When LiPtAl2 in No. 225 (after r2SCAN structural relaxation) is calculated with r2SCAN + SOC + Boltzmann transport with a constant relaxation time (remark: the same calculation in r2SCAN missed its lab check on Hall coefficients for a constant mean free path), the low-field Hall coefficient R_0 at T = 295 K is 1.87 ×10⁻¹⁰ m³/C. When NbIr in No. 51 (r²SCAN geometry, b < c < a setting) is calculated with HSE06 + Boltzmann transport with a constant relaxation time (remark: the same calculation in r2SCAN missed its lab check on Hall coefficients for a constant mean free path), the 295 K ordinary Hall coeff. (low field, B along a, − for electrons, + for holes) is 1.14 ×10⁻¹⁰ m³/C, the ordinary Hall coefficient R_0 at 295 K in a weak field parallel to b (negative for electron-like carriers) is 1.58 ×10⁻¹⁰ m³/C, the ordinary Hall resistivity per unit field ρ_H/B at 295 K for weak B along c (negative for electron-like conduction) is 0.853 ×10⁻¹⁰ m³/C and the ordinary R_H at 295 K (low-field limit, directional average, negative if electron-like) is 1.19 ×10⁻¹⁰ m³/C. We ran LAK + Boltzmann transport with a constant mean free path on Os4Al13 in No. 12 (r²SCAN geometry, b < c < a setting) (remark: the same calculation in r2SCAN missed its lab check; so anisotropic that a polycrystal's value can lie far from the mean) and found that its ordinary R_H at 295 K (low-field limit, directional average, negative if electron-like) is 8.29 ×10⁻¹⁰ m³/C. We ran PBEsol + Boltzmann transport with a constant mean free path on ScRh3C in No. 221 (after r2SCAN structural relaxation) (remark: the same calculation in r2SCAN missed its lab check; its Fermi surface is small, so slight doping could change this greatly) and found that its low-field Hall coefficient R_0 at T = 295 K is 19.4 ×10⁻¹⁰ m³/C. When I in Immm (r2SCAN structure, axes a < b < c) is calculated with r2SCAN + SOC + Boltzmann transport with a constant relaxation time (remark: the same calculation in r2SCAN missed its lab check on Hall coefficients for a constant mean free path; without dispersion, so weakly bound layers or chains may lie too far apart; the lattice has imaginary phonons at 295 K in one or more functionals; a component's sign depends on the scattering that is assumed; so anisotropic that a polycrystal's value can lie far from the mean; numerically unsure, as it hardly conducts in one direction), the 295 K ordinary Hall coeff. (low field, B along a, − for electrons, + for holes) is 3.61 ×10⁻¹⁰ m³/C, the ordinary Hall coefficient R_0 at 295 K in a weak field parallel to b (negative for electron-like carriers) is -1.33 ×10⁻¹⁰ m³/C, the ordinary Hall resistivity per unit field ρ_H/B at 295 K for weak B along c (negative for electron-like conduction) is 0.739 ×10⁻¹⁰ m³/C and the ordinary R_H at 295 K (low-field limit, directional average, negative if electron-like) is 1.01 ×10⁻¹⁰ m³/C. When Y5Ge3C in No. 193 (after r2SCAN structural relaxation) is calculated with r2SCAN + Boltzmann transport with a constant mean free path (remark: this method missed its lab check; so anisotropic that a polycrystal's value can lie far from the mean), the 295 K ordinary Hall coeff. (low field, B along a, − for electrons, + for holes) is 8.03 ×10⁻¹⁰ m³/C, the ordinary Hall resistivity per unit field ρ_H/B at 295 K for weak B along c (negative for electron-like conduction) is -38.2 ×10⁻¹⁰ m³/C and the ordinary R_H at 295 K (low-field limit, directional average, negative if electron-like) is -7.37 ×10⁻¹⁰ m³/C. When Nb5Pd4P4 in I4/m (r2SCAN structure) is calculated with r2SCAN + Boltzmann transport with a constant mean free path (remark: this method missed its lab check), the 295 K ordinary Hall coeff. (low field, B along a, − for electrons, + for holes) is 1.22 ×10⁻¹⁰ m³/C, the ordinary Hall resistivity per unit field ρ_H/B at 295 K for weak B along c (negative for electron-like conduction) is 6.86 ×10⁻¹⁰ m³/C and the ordinary R_H at 295 K (low-field limit, directional average, negative if electron-like) is 3.10 ×10⁻¹⁰ m³/C. We ran r2SCAN + SOC + Boltzmann transport with a constant mean free path on LaRh3 in No. 166 (after r2SCAN structural relaxation) (remark: the same calculation in r2SCAN missed its lab check) and found that its 295 K ordinary Hall coeff. (low field, B along a, − for electrons, + for holes) is 0.258 ×10⁻¹⁰ m³/C, its ordinary Hall resistivity per unit field ρ_H/B at 295 K for weak B along c (negative for electron-like conduction) is 0.764 ×10⁻¹⁰ m³/C and its ordinary R_H at 295 K (low-field limit, directional average, negative if electron-like) is 0.427 ×10⁻¹⁰ m³/C. When Rh3Ga5 in No. 2 (r2SCAN-optimized geometry with lattice parameters a < b < c) is calculated with HSE06 + Boltzmann transport with a constant relaxation time (remark: the same calculation in r2SCAN missed its lab check on Hall coefficients for a constant mean free path; a component's sign depends on the scattering that is assumed), the ordinary R_H at 295 K (low-field limit, directional average, negative if electron-like) is 35.3 ×10⁻¹⁰ m³/C. When LaAuAl in No. 62 (r²SCAN geometry, b < c < a setting) is calculated with HSE06 + Boltzmann transport with a constant mean free path (remark: the same calculation in r2SCAN missed its lab check), the 295 K ordinary Hall coeff. (low field, B along a, − for electrons, + for holes) is 2.32 ×10⁻¹⁰ m³/C, the ordinary Hall coefficient R_0 at 295 K in a weak field parallel to b (negative for electron-like carriers) is -1.27 ×10⁻¹⁰ m³/C, the ordinary Hall resistivity per unit field ρ_H/B at 295 K for weak B along c (negative for electron-like conduction) is 2.55 ×10⁻¹⁰ m³/C and the ordinary R_H at 295 K (low-field limit, directional average, negative if electron-like) is 1.20 ×10⁻¹⁰ m³/C. We ran PBEsol + Boltzmann transport with a constant relaxation time on YGaI in No. 164 (after r2SCAN structural relaxation) (remark: the same calculation in r2SCAN missed its lab check on Hall coefficients for a constant mean free path; without dispersion, so weakly bound layers or chains may lie too far apart; so anisotropic that a polycrystal's value can lie far from the mean) and found that its 295 K ordinary Hall coeff. (low field, B along a, − for electrons, + for holes) is 24.7 ×10⁻¹⁰ m³/C, its ordinary Hall resistivity per unit field ρ_H/B at 295 K for weak B along c (negative for electron-like conduction) is -37.7 ×10⁻¹⁰ m³/C and its ordinary R_H at 295 K (low-field limit, directional average, negative if electron-like) is 3.94 ×10⁻¹⁰ m³/C. When Li2PtGa in F-43m (r2SCAN structure) is calculated with r2SCAN + Boltzmann transport with a constant relaxation time (remark: this method missed its lab check on Hall coefficients for a constant mean free path; the mean Hall coefficient's sign depends on the scattering that is assumed), the low-field Hall coefficient R_0 at T = 295 K is 0.641 ×10⁻¹⁰ m³/C. We ran PBEsol + Boltzmann transport with a constant relaxation time on Ni2NbAl in No. 225 (after r2SCAN structural relaxation) (remark: the same calculation in r2SCAN missed its lab check on Hall coefficients for a constant mean free path; the lattice has imaginary phonons at 295 K in one or more functionals) and found that its low-field Hall coefficient R_0 at T = 295 K is 1.47 ×10⁻¹⁰ m³/C. When Pd5GaP in No. 123 (after r2SCAN structural relaxation) is calculated with r2SCAN + SOC + Boltzmann transport with a constant relaxation time (remark: the same calculation in r2SCAN missed its lab check on Hall coefficients for a constant mean free path; the lattice has imaginary phonons at 295 K in one or more functionals; the mean Hall coefficient's sign depends on the scattering that is assumed), the 295 K ordinary Hall coeff. (low field, B along a, − for electrons, + for holes) is 3.77 ×10⁻¹⁰ m³/C, the ordinary Hall resistivity per unit field ρ_H/B at 295 K for weak B along c (negative for electron-like conduction) is 0.796 ×10⁻¹⁰ m³/C and the ordinary R_H at 295 K (low-field limit, directional average, negative if electron-like) is 2.78 ×10⁻¹⁰ m³/C. When Y2RhSi3 in No. 194 (after r2SCAN structural relaxation) is calculated with LAK + Boltzmann transport with a constant relaxation time (remark: the same calculation in r2SCAN missed its lab check on Hall coefficients for a constant mean free path), the 295 K ordinary Hall coeff. (low field, B along a, − for electrons, + for holes) is 3.60 ×10⁻¹⁰ m³/C, the ordinary Hall resistivity per unit field ρ_H/B at 295 K for weak B along c (negative for electron-like conduction) is 28.9 ×10⁻¹⁰ m³/C and the ordinary R_H at 295 K (low-field limit, directional average, negative if electron-like) is 12.0 ×10⁻¹⁰ m³/C. We ran r2SCAN + SOC + Boltzmann transport with a constant relaxation time on Ba2Pd in Pnma (r2SCAN structure, axes b < a < c) (remark: the same calculation in r2SCAN missed its lab check on Hall coefficients for a constant mean free path; so anisotropic that a polycrystal's value can lie far from the mean) and found that its 295 K ordinary Hall coeff. (low field, B along a, − for electrons, + for holes) is 26.8 ×10⁻¹⁰ m³/C, its ordinary Hall coefficient R_0 at 295 K in a weak field parallel to b (negative for electron-like carriers) is 8.83 ×10⁻¹⁰ m³/C, its ordinary Hall resistivity per unit field ρ_H/B at 295 K for weak B along c (negative for electron-like conduction) is 7.22 ×10⁻¹⁰ m³/C and its ordinary R_H at 295 K (low-field limit, directional average, negative if electron-like) is 14.3 ×10⁻¹⁰ m³/C.